Calculated properties

Compound & Symmetry & System & Theory & Result \\
\hline
Ba2SrIr & Immm, orthorhombic & - & r2SCAN meta-GGA & ΔH_f -0.21 eV/atom \\
Li2MnH4 & Cmmm, orthorhombic & - & r2SCAN meta-GGA & largest site-resolved magnetic moment 3.47 μ_B; magnetisation μ_0M 0.00 T; FM stabilisation energy against the most favourable competing order -36 meV per magnetic atom \\
Er6Cu16Al7 & Fm-3m, cubic & - & r2SCAN meta-GGA & ΔH_f -0.41 eV/atom \\
TiAl2 & Cmmm, orthorhombic & - & linear response in r2SCAN & EPC constant λ calculated with r2SCAN 0.18 \\
Ca2VO3 & Immm, orthorhombic & double counting: following, bands: r2scan, kelvin: 600 & r2SCAN+DMFT at 600 K & fractional character of one magnetic ion type at the poorer band-gap edge from DMFT 0.00 % \\
hexagonal indium mononitride & - & (10-10) surface & r2SCAN meta-GGA & surface formation energy 1.45 J m-2 \\
Ti2Nb3B6 & Cmmm & - & r2SCAN meta-GGA & net magnetization 0.00 μB/atom \\
tetragonal zircon bismuth vanadium tetraoxide & I41/amd, tetragonal & - & r2SCAN meta-GGA & shear modulus μ 38 GPa; elastic modulus (E) 103 GPa \\